Simulation summary

the gas-phase reaction Nb(NtBu)(OEt)3 → Nb(NtBu)(OEt)2 + OEt was studied in PBE0-D3(BJ) (remark: not checked against measurements), where its enthalpy of bond dissociation at 298 K equals 426.8 kJ mol⁻¹ and its entropy of reaction, ΔS_rxn (T = 298 K, P = 1 bar) equals 204 J/(mol K).
Within r²SCAN, the Σ89 (850)[001] symmetric tilt grain boundary in fcc Ir (remark: not checked against measurements) is found to have an ideal work of separation referenced to relaxed pristine surfaces of 4.58 J/m^2 and a work of separation of the perfect crystal along the grain boundary planes of 6.60 J/m^2.
Ag in an interstitial position in beta-Si3N4 [P63/m, no. 176] (charge +1, atom: N with 3 Si at 1.76 to 1.77 Å and 1 Ag at 2.39 Å, 2.4 Å from the defect) was studied in PBEsol ΔSCF on r²SCAN geometries (remark: such values missed their lab check), where its N 1s core-level shift relative to the same site in the perfect crystal equals 0.80 eV and its N 1s binding energy minus its site-averaged value in the defect-free lattice equals 0.89 eV.
the aqueous cleavage of the Si-N bond of Si(NH2)2(OH)-NHSiH3 (a cluster model of silicon nitride) by water (helped by NH4⁺) (3 additional explicit water molecules, 1 M etchant, associative mechanism) was studied in r²SCAN-D4/SMD//B3LYP-D4 (remark: this method missed its lab check; the change with temperature is unreliable; ωB97M-V's Si-N barriers are far below those from measured etch rates), where its log10 of the Eyring rate constant per bond (s⁻¹) at 80 °C and 1 M etchant equals 5.4.
Within r²SCAN with half a core hole, the mean spectrum of 32 random O atoms in amorphous InGaZnO4 of low density (5.24 g/cm³) (defect-free, 1 eV broadening, energy scale calibrated to ZnO's measured peak) (remark: such values missed their lab check; a learned potential made the glass) is found to have an O K-edge absorption threshold (taken at a cross-section of 0.25 Mb) of 531.94 eV, a spectral centroid E_c of the oxygen K-edge absorption in the range 528 to 548 eV of 538.85 eV and an oxygen K-shell absorption peak energy E_p (only peak) of 536.8 eV.
Within r²SCAN+rVV10, the reaction P-O + H2O → P-OH + H-O of one molecule with one P-O bond in B- and P-doped silica glass with B:P:Si = 3:2:14 (simulated as Si28B6P4O75) (one representative bond, r = 1.56 Å, attacked atom P (neighbors O ×4), leaving atom O (neighbors P ×1, Si ×1, bond angle 147°)) (remark: the glass is a bond-switching model; other bonds change too) is found to have a change in zero-point energy on forming the prereaction complex from the gas-phase molecule and the empty glass of 0.13 eV.
Within scalar-relativistic ωB97M-V, an isolated pair of neutral Sr and Pt atoms (lowest electronic state found, relative to the separate atoms) (remark: not checked against measurements; lacks spin-orbit coupling, which matters here) is found to have a V(r = 1.8 Å) of 2.818 eV, a V(r = 2 Å) of -0.984 eV and a V(r = 2.2 Å) of -2.430 eV.
Within optB88-vdW//rev-vdW-DF2, the reaction CH3C(O)CHC(CH2)O* → CH3C(O)CHCCH2* + O* on Si-terminated NiSi2(111) (remark: the same calculation in rev-vdW-DF2 missed its lab check; the surface itself rearranges) is found to have a transition-state energy relative to the adsorbed reactant of 0.57 eV.
the gas-phase ion-pair formation e⁻ + GaPhCl2 → GaCl2⁻ + Ph⁺ + e⁻ was studied in PBE0-D3(BJ)//ωB97X-D3(BJ) (remark: not checked against measurements), where its thermochemical reaction threshold ΔE(0 K) equals 8.82 eV.
Within r²SCAN on r²SCAN+rVV10 geometries, the reaction Si-O + H2O → Si-OH + H-O of one molecule with one Si-O bond in low-density SiO2 glass (one bond chosen as representative, 1.63 Å long, coordination 4 O at the attacked Si and 2 Si at the leaving O, angle at that O 127°) (remark: barely checked against measurements; the glass is a bond-switching model; probably about 0.2 eV too low, to judge by coupled cluster on molecules) is found to have a TS energy (relative to the isolated molecule and bare glass) of 1.54 eV and a barrier to reaction from the molecule's energetically most favourable state beside the bond of 1.86 eV.
An O atom (of a hydroxyl; neighbours Ga at 1.90 Å (which has 4 O), In at 2.26 Å (5 O); H at 0.975 Å; 0.97 Å from the defect) at interstitial H (charge -1; as a hydroxyl; nearest metals Ga at 2.3 Å, Ga at 2.8 Å, In at 2.9 Å, Zn at 2.9 Å and In at 3.3 Å) in amorphous InGaZnO_x (In/Ga/Zn molar ratio 2/2/1) was studied in HSE06 ΔSCF on r²SCAN geometries (remark: a learned potential made the glass; metals trap two of the electrons, and in HSE06 such forms are almost never as stable as charge +1; includes a lasting rearrangement of the glass; without the cell's charged background, about 0.2 eV higher per unit of positive charge), where its XPS chemical shift ΔE_b of the O 1s level relative to its mean in the defect-free film equals 0.96 eV.
Within transition-state theory on r²SCAN+rVV10, the reaction Si3H8(g) → SiH(SiH3)2* + H* (dissociative adsorption) at the two atoms of one dimer (bare Si and bare Si) on otherwise Cl-terminated Si(001)-(2×1) (A_cell = 2.36 nm²) (remark: this method missed its lab check on barriers) is found to have a log10 k for the surface reaction of the adsorbed reactant (k in s⁻¹, 800 °C) of 11.9 and a log10 k for the surface reaction of the adsorbed reactant (k in s⁻¹, 1000 °C) of 12.0.
the reaction [Hf(OH)4(H2O)2] + HSO4⁻ + H⁺ ⇌ [Hf(SO4)(OH)2(H2O)3] + H2O in aqueous solution (ligand, in any protonation state: sulfate) was studied in LC-ωPBE-D3(BJ)/SMD//B3LYP-D4 with no outer waters and a literature proton hydration energy (remark: not checked against measurements, and ωB97M-V/SMD's mean absolute error on binding constants is 8.1 log units), where its logarithm of the equilibrium constant (log_10 K) at 25 °C equals 12.5.
Within B2GP-PLYP-D3(BJ)//ωB97X-D3(BJ), the gas-phase dissociative ionization e⁻ + GeMe3I → GeMe2I + CH3⁺ + 2 e⁻ (remark: not checked against measurements) is found to have a thermochemical reaction threshold ΔE(0 K) of 13.07 eV.
Within CCSD(T)//PBE0-D3(BJ), the gas-phase reaction CoH(CO)4 → Co(CO)4 + H (remark: not checked against measurements; a large T1 diagnostic) is found to have an enthalpy of bond dissociation at 298 K of 275.1 kJ mol⁻¹.
polar orthorhombic (Pca21) HfO2 with Ca on 9.38% of the cation sites and compensating vacancies on 4.69% of the O sites (stress-free, one quasi-random Hf29Ca3O61 cell) was studied in PBEsol (remark: not checked against measurements; the polar phase is strongly distorted; a more distorted form of the stress-free polar phase is lower), where its calculated bandgap (counting any defect levels) equals 3.94 eV.